LDA+SOC predicts that IrO$_{8}$Pt$_{2}$Ru (Immm, No. 71) (remark: doubtful: it includes the strain energy of another functional's geometry) has an excess enthalpy over a mechanical mixture of Cmmm RuPtO$_{4}$ and Cmmm IrPtO$_{4}$ of 1.373 meV per atom.